formula	system	functional	remark	S(products) − S(reactants) at 298 K and 1 bar [J/(mol K)]	ΔZPE_rxn [kJ mol⁻¹]
gas-phase oxygen transfer Ru(PhEt) + N2O → RuO(PhEt) + N2	PhEt: ethylbenzene	ωB97X-D3(BJ) (ωB97X-V for some structures)	-	-13.2	-0.7
gas-phase protolysis RuCp2 + HCl → RuCpCl + CpH	-	ωB97X-D3(BJ)	-	86.1	5.4
the gas-phase reaction HfCl4 + SiF(OH)(OSiH3)2 → Hf(OSiF(OSiH3)2)Cl3 + HCl	second reactant: a molecular model of a silanol beside a fluoride; surface modeled: silica	ωB97X-D3(BJ)	-	-52.0	-7.4
gas-phase ligand substitution of WCl5 with SiH3N(CH3)2, giving W(N(CH3)2)Cl4 and releasing SiH3Cl	-	ωB97X-D3(BJ)	-	-4.1	0.0
gas-phase oxidative addition NbCp(CO)3 + NH3 → NbH(NH2)Cp(CO)3	-	ωB97X-D3(BJ)	-	-151.0	-3.6
gas-phase abstraction Ru(Me-amd)2(CO)2 + H → Ru(CH3NC(CH3)NCH2)(Me-amd)(CO)2 + H2	Me-amd: N,N'-dimethylacetamidinate	ωB97X-D3(BJ)	-	3.4	-8.1
gas-phase oxidative addition of HCl to Co(CO)2(NO) to form CoHCl(CO)2(NO)	-	ωB97X-D3(BJ)	spin-contaminated; the path may end in a higher isomer of the product	-145.7	8.7
the gas-phase abstraction AlCl3 + SiH3 → AlCl2 + SiH3Cl	-	ωB97X-D3(BJ)	-	10.2	7.7
the gas-phase reaction HfCp2Cl2 + B(OH)(OSiH3)2 → Hf(OB(OSiH3)2)CpCl2 + CpH	second reactant: a molecular model of boron's hydroxyl; surface modeled: silica	ωB97X-D3(BJ)	-	21.4	-7.9
the gas-phase reaction MoH2Cp2 + cyclo[OSiH2OSiH2] → MoH(OSiH2OSiH3)Cp2	second reactant: a molecular model of a siloxane ring of two Si; surface modeled: silica	ωB97X-D3(BJ)	-	-140.4	4.5
formation of TaF4 and CH3F from TaF5 and CH3 via gas-phase abstraction	-	ωB97X-D3(BJ)	-	17.8	17.8
the gas-phase ligand exchange Cu(dmap)2 + BH3 → CuH(dmap) + BH2OCH(CH2N(CH3)2)(CH3)	dmap: 1-dimethylamino-2-propoxide	ωB97X-D3(BJ)	-	34.7	12.8
gas-phase protolysis Pt(MeCp)(CH3)3 + N2H4 → Pt(NH2NH)(MeCp)(CH3)2 + CH4	-	ωB97X-D3(BJ)	-	-43.9	-3.5
gas-phase oxidative addition of HI to PtCl2(CO)2 to form PtHCl2I(CO)2	-	ωB97X-D3(BJ)	-	-137.2	9.0
homogeneous gas-phase protolytic reaction between InCl3 and N2H4 producing In(NH2NH)Cl2 and HCl	-	ωB97X-D3(BJ)	-	0.1	-13.9
the gas-phase ligand exchange Zn(C2H5)2 + AlH3 → ZnH(C2H5) + AlH2(C2H5)	-	ωB97X-D3(BJ)	-	18.9	1.5
the gas-phase reaction SiCl3(CH2CH2CH3) + Si(OH)(CH3)(OSiH3)2 → Si(CH3)(OSiH3)2(OSiCl2(CH2CH2CH3)) + HCl	second reactant: a molecular model of a silanol beside a methyl; surface modeled: a low-k organosilicate	ωB97X-D3(BJ)	-	-64.9	-6.5
Rh(acac) + HCl → RhH(acac)Cl (oxidative addition, gas phase)	acac: acetylacetonate	ωB97X-D3(BJ)	a ground state's spin is unsure	-153.4	10.5
the gas-phase reaction MoCl5 + C6H5OH → Mo(OC6H5)Cl4 + HCl	second reactant: a molecular model of a phenolic hydroxyl; surface modeled: an oxidised carbon mask, or a resist	ωB97X-D3(BJ)	-	-23.6	-12.0
gas-phase silylation reaction RuF5 + Si2H6 → Ru(SiH3)F4 + SiH3F	-	ωB97X-D3(BJ)	spin-contaminated; a species has a lower, rearranged form; a species is a high-lying doublet, not what would really form	17.7	2.7
gas-phase reaction TiCl4 + C6H5OH → Ti(OC6H5)Cl3 + HCl	second reactant: a molecular model of a phenolic hydroxyl; surface modeled: an oxidised carbon mask, or a resist	ωB97X-D3(BJ)	-	4.6	-12.3
gas-phase reaction MoO2Br2 + Si(OH)(NH2)3 → MoO2(OSi(NH2)3)Br + HBr	second reactant: a molecular model of a silanol on nitride; surface modeled: silicon nitride	ωB97X-D3(BJ)	the new group bends back onto the metal, which a surface may not allow	-41.6	-8.1
gas-phase protolysis MoH2Cp2 + HI → MoHCp2I + H2	-	ωB97X-D3(BJ)	-	-25.0	-3.5
gas-phase protolysis Pt(MeCp)(CH3)3 + HCl → Pt(MeCp)(CH3)2Cl + CH4	-	ωB97X-D3(BJ)	-	-13.1	7.9